Simulation summary

diamond-cubic Ge, Va_Ge–Fᵢ, at the measured lattice, charge 0, spin 1/2, about Cs symmetry, nucleus: F with 1 Ge at 1.81 Å, part of the defect, 2.8 Å from the atom with the most spin by DD-PBE0 on HSE06 geometries (remark: sensitive to the k-mesh) -> Fermi contact hyperfine constant for ¹⁹F 112 MHz, ¹⁹F dipolar hyperfine coupling T (A∥ = A_iso + 2T) 32.8 MHz, atomic spin population (Voronoi partitioning) 0.039 electrons
hexagonal GeO₂, F_O–Hᵢ, charge +1, spin 1/2, about C1 symmetry, nucleus: F with 1 Ge at 1.72 Å, part of the defect, 3.08 Å from the atom with the most spin by DD-PBE0 on HSE06 geometries (remark: this charge is never the stable one) -> Fermi contact hyperfine constant for ¹⁹F 4.61 MHz, ¹⁹F dipolar hyperfine coupling T (A∥ = A_iso + 2T) 1.30 MHz, atomic spin population (Voronoi partitioning) 0.000 electrons
hexagonal La2O3 (space group P-3m1), F on O's site next to a vacancy of O, charge -2, spin 3/2, on the O site with 6 La at a mean 2.73 Å and the O site with 4 La at a mean 2.39 Å, about Cs symmetry, nucleus: F with 6 La at 2.64 to 2.96 Å and 1 O at 2.97 Å, part of the defect, 2.91 Å from the atom with the most spin by DD-PBE0 on HSE06 geometries (remark: the ground state is unsure) -> Fermi contact hyperfine constant for ¹⁹F 26.5 MHz, ¹⁹F dipolar hyperfine coupling T (A∥ = A_iso + 2T) 3.45 MHz, atomic spin population (Voronoi partitioning) 0.078 electrons
monoclinic ZrO₂, Ca_Zr–F_O, charge 0, spin 1/2, on the O site with 3 Zr at a mean 2.09 Å, about C1 symmetry, nucleus: F with 2 Zr at 2.11 to 2.25 Å and 1 Ca at 2.23 Å, part of the defect, 2.95 Å from the atom with the most spin by HSE (remark: this charge is never the stable one; in a test radical the isotropic part was over 25% off the all-electron value) -> Fermi contact hyperfine constant for ¹⁹F -0.23 MHz, ¹⁹F dipolar hyperfine coupling T (A∥ = A_iso + 2T) 2.92 MHz
bixbyite Y₂O₃, F_O–Ge_Y, charge -1, spin 1/2, on the Y site with 6 O at a mean 2.28 Å, about C1 symmetry, nucleus: F with 3 Y at 2.20 to 2.38 Å, part of the defect, 2.93 Å from the atom with the most spin by DD-PBE0 on HSE06 geometries -> Fermi contact hyperfine constant for ¹⁹F -28.7 MHz, ¹⁹F dipolar hyperfine coupling T (A∥ = A_iso + 2T) -4.06 MHz, atomic spin population (Voronoi partitioning) 0.004 electrons
beta-Ga₂O₃ (space group C2/m, monoclinic), F_O–Fe_Ga, charge 0, spin 2, on the O site with 3 Ga at a mean 1.91 Å and the Ga site with 6 O at a mean 2.00 Å, about C1 symmetry, nucleus: F with 2 Ga at 1.90 to 2.13 Å and 1 Fe at 2.26 Å, part of the defect, 2.26 Å from the atom with the most spin by HSE (remark: in a test radical the isotropic part was over 25% off the all-electron value) -> Fermi contact hyperfine constant for ¹⁹F 61.4 MHz, ¹⁹F dipolar hyperfine coupling T (A∥ = A_iso + 2T) 12.6 MHz
alpha-Al₂O₃ (space group R3̄c, rhombohedral), Cl_O–F_O, charge -1, spin 1/2, about C1 symmetry, nucleus: F with 3 Al at 1.80 to 2.03 Å and 1 O at 2.06 Å, part of the defect, 1.8 Å from the atom with the most spin by DD-PBE0 on HSE06 geometries (remark: this charge is never the stable one) -> Fermi contact hyperfine constant for ¹⁹F 9.99 MHz, ¹⁹F dipolar hyperfine coupling T (A∥ = A_iso + 2T) 56.9 MHz, atomic spin population (Voronoi partitioning) 0.048 electrons